Simulation summary

At the r2SCAN level, B1 HfN shows an energy width ΔE of the transparent range above the lowest plasmon resonance of 0.13 eV, a bandwidth of hyperbolic dispersion of 0.00 eV, a C* of 5, a CIELAB lightness of 97, an a* value of -1 and a CIELAB yellow-blue coordinate b* of 5. According to r2SCAN, antifluorite Be2B has an energy width ΔE of the transparent range above the lowest plasmon resonance of 1.67 eV, a bandwidth of hyperbolic dispersion of 0.00 eV, a C* of 0.00, a CIELAB lightness of 98, an a* value of 0.00 and a CIELAB yellow-blue coordinate b* of 0.00. According to r2SCAN, HfScN2 in I4_1/amd has an energy width ΔE of the transparent range above the lowest plasmon resonance of 0.45 eV, a bandwidth of hyperbolic dispersion of 0.00 eV, a C* of 98, a CIELAB lightness of 90, an a* value of -10 and a CIELAB yellow-blue coordinate b* of 97. At the r2SCAN+rVV10 level, TaNI in Pmmn shows an energy width ΔE of the transparent range above the lowest plasmon resonance of 0.31 eV, a bandwidth of hyperbolic dispersion of 2.06 eV, a C* of 23, a CIELAB lightness of 70, an a* value of 3 and a CIELAB yellow-blue coordinate b* of 23. At the r2SCAN level, HfBr3 in P63/mcm shows an energy width ΔE of the transparent range above the lowest plasmon resonance of 2.44 eV, a bandwidth of hyperbolic dispersion of 1.81 eV, a C* of 31, a CIELAB lightness of 48, an a* value of 26 and a CIELAB yellow-blue coordinate b* of 16. According to r2SCAN, NaSb in P4/mmm has an energy width ΔE of the transparent range above the lowest plasmon resonance of 0.28 eV, a bandwidth of hyperbolic dispersion of 2.47 eV, a C* of 1, a CIELAB lightness of 87, an a* value of 0.00 and a CIELAB yellow-blue coordinate b* of -1. According to r2SCAN+rVV10, AgCa2 in Pnma has an energy width ΔE of the transparent range above the lowest plasmon resonance of 0.00 eV, a bandwidth of hyperbolic dispersion of 0.00 eV, a C* of 5, a CIELAB lightness of 88, an a* value of 0.00 and a CIELAB yellow-blue coordinate b* of 5. At the r2SCAN+rVV10 level, PbTlTe2Cl2 in Cmcm shows an energy width ΔE of the transparent range above the lowest plasmon resonance of 0.00 eV, a bandwidth of hyperbolic dispersion of 1.90 eV, a C* of 27, a CIELAB lightness of 68, an a* value of 22 and a CIELAB yellow-blue coordinate b* of 16. According to r2SCAN+D3, BaN2 in C2/c has an energy width ΔE of the transparent range above the lowest plasmon resonance of 1.42 eV, a bandwidth of hyperbolic dispersion of 1.33 eV, a C* of 20, a CIELAB lightness of 83, an a* value of -3 and a CIELAB yellow-blue coordinate b* of 20. At the r2SCAN+rVV10 level, Ti2O3 in Immm shows an energy width ΔE of the transparent range above the lowest plasmon resonance of 1.92 eV, a bandwidth of hyperbolic dispersion of 0.74 eV, a C* of 18, a CIELAB lightness of 75, an a* value of -6 and a CIELAB yellow-blue coordinate b* of 17. At the r2SCAN level, Ni2TlS2 in I4/mmm shows an energy width ΔE of the transparent range above the lowest plasmon resonance of 0.00 eV, a bandwidth of hyperbolic dispersion of 0.11 eV, a C* of 17, a CIELAB lightness of 71, an a* value of -11 and a CIELAB yellow-blue coordinate b* of 13. At the r2SCAN+rVV10 level, LiInI in I4/mmm shows an energy width ΔE of the transparent range above the lowest plasmon resonance of 0.00 eV, a bandwidth of hyperbolic dispersion of 1.15 eV, a C* of 1, a CIELAB lightness of 82, an a* value of 1 and a CIELAB yellow-blue coordinate b* of 0.00. According to r2SCAN+rVV10, InTe in Fm-3m has an energy width ΔE of the transparent range above the lowest plasmon resonance of 0.09 eV, a bandwidth of hyperbolic dispersion of 0.00 eV, a C* of 17, a CIELAB lightness of 73, an a* value of -10 and a CIELAB yellow-blue coordinate b* of -14. At the r2SCAN+rVV10 level, YKI3 in P6_322 shows an energy width ΔE of the transparent range above the lowest plasmon resonance of 3.16 eV, a bandwidth of hyperbolic dispersion of 1.16 eV, a C* of 2, a CIELAB lightness of 34, an a* value of 1 and a CIELAB yellow-blue coordinate b* of -2. According to r2SCAN, Pt2MgLi3Ge2 in P-4m2 has an energy width ΔE of the transparent range above the lowest plasmon resonance of 0.00 eV, a bandwidth of hyperbolic dispersion of 0.00 eV, a C* of 62, a CIELAB lightness of 84, an a* value of 4 and a CIELAB yellow-blue coordinate b* of 61. According to r2SCAN+rVV10, BaAgO2 in P4/mmm has an energy width ΔE of the transparent range above the lowest plasmon resonance of 0.00 eV, a bandwidth of hyperbolic dispersion of 1.75 eV, a C* of 32, a CIELAB lightness of 57, an a* value of 19 and a CIELAB yellow-blue coordinate b* of 26. At the r2SCAN level, Hg2Rb in Imma shows an energy width ΔE of the transparent range above the lowest plasmon resonance of 0.00 eV, a bandwidth of hyperbolic dispersion of 0.05 eV, a C* of 22, a CIELAB lightness of 52, an a* value of 5 and a CIELAB yellow-blue coordinate b* of -21. According to r2SCAN+rVV10, NiSrSi in Pnma has an energy width ΔE of the transparent range above the lowest plasmon resonance of 0.00 eV, a bandwidth of hyperbolic dispersion of 0.00 eV, a C* of 7, a CIELAB lightness of 73, an a* value of -1 and a CIELAB yellow-blue coordinate b* of 7. At the r2SCAN+rVV10 level, Na3O in P-3m1 shows an energy width ΔE of the transparent range above the lowest plasmon resonance of 0.00 eV, a bandwidth of hyperbolic dispersion of 1.04 eV, a C* of 7, a CIELAB lightness of 70, an a* value of -3 and a CIELAB yellow-blue coordinate b* of -7. According to r2SCAN+rVV10, K4H2Cl in R-3m has an energy width ΔE of the transparent range above the lowest plasmon resonance of 3.16 eV, a bandwidth of hyperbolic dispersion of 1.02 eV, a C* of 34, a CIELAB lightness of 54, an a* value of -30 and a CIELAB yellow-blue coordinate b* of 17. At the r2SCAN level, Au3Rb in P-62m shows an energy width ΔE of the transparent range above the lowest plasmon resonance of 0.00 eV, a bandwidth of hyperbolic dispersion of 2.13 eV, a C* of 2, a CIELAB lightness of 75, an a* value of 2 and a CIELAB yellow-blue coordinate b* of 0.00. At the r2SCAN+rVV10 level, Bi2SrLi2 in P4/nmm shows an energy width ΔE of the transparent range above the lowest plasmon resonance of 0.15 eV, a bandwidth of hyperbolic dispersion of 1.56 eV, a C* of 27, a CIELAB lightness of 57, an a* value of 24 and a CIELAB yellow-blue coordinate b* of -13. According to r2SCAN, IrCaB in P-6m2 has an energy width ΔE of the transparent range above the lowest plasmon resonance of 0.00 eV, a bandwidth of hyperbolic dispersion of 0.37 eV, a C* of 15, a CIELAB lightness of 69, an a* value of -4 and a CIELAB yellow-blue coordinate b* of -14. At the r2SCAN level, PdCaAs in P-6m2 shows an energy width ΔE of the transparent range above the lowest plasmon resonance of 0.00 eV, a bandwidth of hyperbolic dispersion of 0.46 eV, a C* of 8, a CIELAB lightness of 66, an a* value of 0.00 and a CIELAB yellow-blue coordinate b* of -8.